Calculated properties

Q: What does HSE06-D3(BJ) give for the band of the Si-O stretch of O bonded to Hf and Si (mixed with the antisymmetric Hf-O stretch of O bonded to Hf and Si; the lower in wavenumber of 2 such; one mode per cell) at the reacting site before the step (O)2HfCl2* + H2O → (O)2HfCl(OH)* + HCl (earlier: HfCl4 binds at O-H and loses Cl as HCl, then the grafted group loses Cl as HCl to another O-H) on amorphous SiO₂ surface carrying 4.1 × 10¹⁴ OH/cm² (1.5 nm² cell) (remark: such values missed their lab check in r2SCAN+rVV10; one small patch, and a learned potential made the glass)?
A: The harmonic wavenumber is 1019 cm-1.